First-principles data

MgNb2O4 [Pnnm]
functional: PBE
ΔEf: -2.5 eV atom⁻¹